Simulation summary

In2Te4S in No. 2 (temperature: 300, bands: hse06, carriers: electrons, doping: 19) was studied in strained cells' levels (r2SCAN, without spin-orbit coupling), where its conduction-band deformation potential equals 1.8 eV. Within r2SCAN, from the optical spectrum, CdBi2O in Pmna (wavelength: 633, thickness: 10) is found to have a Drude plasma energy ħω_p of 1.17 eV. Within DFT (r2SCAN), IrOs2O6 in No. 136 is found to have a total magnetic moment per atom of 0.00 μB/atom. Within hybrid DFT (HSE06), alpha-Al2O3 in R-3c (temperature: 300) is found to have a largest eigenvalue of the κl tensor at 300 K (HSE06 + BTE) of 38.11 W m⁻¹ K⁻¹, a κL,avg (300 K, isotopically pure, BTE, HSE06) of 35.77 W m⁻¹ K⁻¹, a proportion of heat-carrying phonon scattering due to 4-phonon interactions at 300 K (Peierls-Boltzmann equation, HSE06 hybrid functional) of 3.0 %, a HSE06 BTE mean free path Λ50 at 50% thermal conductivity accumulation at 300 K of 49.0 nm, an a-axis lattice thermal conductivity at 300 K (BTE, HSE06) of 34.53 W m⁻¹ K⁻¹ and a b-axis lattice thermal conductivity at 300 K (HSE06, phonon BTE) of 34.53 W m⁻¹ K⁻¹. Experiment gives it a thermal conductivity of 0.3 W/(cm K), or 30 W/(m K) (corundum, in the basal plane, 298 K). elpasolite Cs2NaYF6 in Fm-3m was studied in DFT (r2SCAN), where its bulk modulus equals 38 GPa. Within r2SCAN+U, Ba4Ni3O9 in P321 is found to have a formation energy per atom of -2.04 eV per atom. Within DFT (r2SCAN), germanium telluride in No. 198 (non-spin-polarized) is found to have a calculated VBM–CBM gap of 0.95 eV. In the lab, GeTe (R3m) shows an optical gap of 0.8 eV (crystalline, approximate absorption edge, probably Burstein-shifted above the true gap). Within Meep, on r2SCAN with the gap of HSE06, Sc3Hf6Ir6PdPt2Bi3Sb6 in No. 44 is found to have an extinction ratio of the wire grid at 365 nm of 54.0 dB and a WGP transmission T (λ = 365 nm) of 57 %. CuAlGeSiN4 in No. 7 was studied in DFT (r2SCAN), where its mean atomic volume equals 10.4 Å^3/atom. La2NpO4S in No. 38 was studied in r2SCAN+U, where its mean atomic volume equals 17.9 Å^3/atom. Within DFT (r2SCAN), Tm2Au2In in P4/mbm (remark: 4f moments left out) is found to have a total magnetic moment per atom of 0.00 μB/atom. MgTe5 in No. 5 was studied in r2SCAN+rVV10, where its theoretical density equals 5.64 g/cm³ and its atomisation energy per atom equals 2.65 eV per atom. Within Boltzmann equation in PET-MAD, on a structure that the potential relaxed and DFT didn't, Zr4Ni5Sn4 in No. 186 (temperature: 300) is found to have an average lattice thermal conductivity at 300 K from the Boltzmann transport equation with a machine-learned potential of 1.54 W m⁻¹ K⁻¹, a largest eigenvalue of the κl tensor at 300 K (MLIP + BTE) of 1.61 W m⁻¹ K⁻¹, a lowest directional lattice thermal conductivity at 300 K from the Boltzmann transport equation with a machine-learning interatomic potential of 1.50 W m⁻¹ K⁻¹, a κph anisotropy ratio (max/min, 300 K, MLFF + BTE) of 1.07, a mean lattice contribution to the thermal conductivity at 300 K with all elements monoisotopic (Boltzmann equation, machine-learnt potential) of 1.56 W m⁻¹ K⁻¹ and a mode-averaged relative phonon linewidth ⟨Γ/ω⟩ (MLFF + BTE, 300 K) of 2.56 %. the Zn2SnAs2Se (114) surface in No. 119 was studied in DFT (r2SCAN), where its surface formation energy equals 0.66 J m-2. Within DD-RSH-CAM with spin-orbit coupling, SrThAs2 in Fd-3m is found to have a calculated VBM–CBM gap of 0.41 eV. CaOs2O6 in No. 136 was studied in hybrid DFT (HSE06), where its calculated VBM–CBM gap equals 1.46 eV. Within r2SCAN+rVV10, NF3·HF in No. 2 is found to have a mean atomic volume of 12.0 Å^3/atom. Within Boltzmann equation in the hybrid HSE06, Co4Cr2O9 in No. 165 (temperature: 300) (remark: without scattering by spins) is found to have an average κL at 300 K (HSE06, BTE) of 62.30 W m⁻¹ K⁻¹, a κL along the lowest-κL direction (HSE06, 300 K) of 61.6 W m⁻¹ K⁻¹ and a ratio of maximum to minimum directional lattice thermal conductivity at 300 K from the Boltzmann transport equation with HSE06 of 1.03. Within hybrid DFT (HSE06), Au2In2Mo9Se11 in No. 15 is found to have a formation energy per atom of -0.51 eV per atom. Pb2GaSbSe5 in No. 62 was studied in DFT (r2SCAN), where its bulk modulus equals 18 GPa. Within r2SCAN+rVV10, Tl2CdSiTe4 in I-42m is found to have a mean atomic volume of 31.5 Å^3/atom. RuONCl3 in No. 63 was studied in the Bethe-Salpeter equation for an X-ray absorption spectrum (on r2SCAN's bands), where its O K-edge XANES first-peak cross section (BSE) equals 6.84 Mb. CoNiBe2 in No. 225 was studied in DFT (r2SCAN), where its modulus of elasticity in shear equals 144 GPa and its Young's modulus (Y) equals 352 GPa. Li2Ti5N7 in No. 12 was studied in DFT (r2SCAN), where its bulk modulus equals 232 GPa.